First-principles data

Task: estimate the BLYP result for WMoAl$_{10}$ (P312).
Answer: DOS near E$_F$ (about ±0.4 eV) 0.180 states/eV per atom

Task: estimate the PBE result for AgMnO2 (P63/mmc) (remark: not the ground state).
Answer: DOS near E$_F$ (about ±0.4 eV) 0.449 states/eV per atom, spin polarisation of the electronic states near the Fermi level 74.20 % and maximum site-projected spin moment 3.688 Bohr magnetons

Task: estimate the r²SCAN+rVV10 result for WMo$_3$N$_2$ (C2/m).
Answer: DOS near E$_F$ (about ±0.4 eV) 0.544 states/eV per atom

Q: What does PBEsol give for CoZn (P6/mmm) (spin-unpolarized) (remark: doubtful)?
A: The DOS near E$_F$ (about ±0.4 eV) is 1.441 states/eV per atom.

Task: estimate the r2SCAN result for Co6ZrSiGe5 (P6mm) (at 10 GPa).
Answer: DOS near E$_F$ (about ±0.4 eV) 0.528 states/eV per atom

Q: What does rev-vdW-DF2 give for W$_2$MoTaS$_8$ (P3m1) (remark: doubtful)?
A: The DOS near E$_F$ (about ±0.4 eV) is 0.174 states/eV per atom.

Q: What does PBE+D3(BJ) give for VW$_2$NbS$_8$ (Pmm2) (ε_[100] = +1%, uniaxial)?
A: The DOS near E$_F$ (about ±0.4 eV) is 0.304 states/eV per atom, the spin polarisation of the electronic states near the Fermi level is -15.32 %, the strain energy is 0.954 meV per atom and the uniaxial stress σ (positive in tension) is 1.908 GPa.

Task: estimate the BLYP result for HfNb2V3N6 (P3m1) (-1% uniaxial strain along [11-20]).
Answer: DOS near E$_F$ (about ±0.4 eV) 0.383 states/eV per atom

Q: What does PBE give for Ta$_5$NbC$_2$N$_4$ (Cm)?
A: The DOS near E$_F$ (about ±0.4 eV) is 0.231 states/eV per atom.

Q: What does PW91 give for InCuO (Cmme) (remark: doubtful: the average over energy may be far from the value at the Fermi level itself, and can even change the other way)?
A: The DOS near E$_F$ (about ±0.4 eV) is 0.158 states/eV per atom.

Q: What does RPBE give for V$_2$WMoS$_8$ (P-6m2) (+0.75% (0001) biaxial strain)?
A: The DOS near E$_F$ (about ±0.4 eV) is 0.260 states/eV per atom, the spin polarisation of the electronic states near the Fermi level is -24.02 % and the maximum site-projected spin moment is 0.739 Bohr magnetons.

Task: estimate the PBE result for Mn2IrPd (C2/m) (-1% biaxial strain in the (001) plane).
Answer: DOS near E$_F$ (about ±0.4 eV) 1.001 states/eV per atom and maximum site-projected spin moment 3.034 Bohr magnetons